Calculated properties

* V_O + H near the interface of a-HfO<sub>2</sub> on a-InGaZn<sub>4</sub>O<sub>7</sub>, 0.6 Å into the a-InGaZn<sub>4</sub>O<sub>7</sub> from interface 1: HSE06 (remark: one site in one model; one charge is only metastable; the passivant doesn't stay bonded at the defect; a nearby site is lower; a lower state of another sort isn't counted; includes a wider rearrangement of the stack; its depth differs with its charge; this method missed its lab check) (+3/+2) charge transition level above the VBM of amorphous InGaZn<sub>4</sub>O<sub>7</sub> 4.93 eV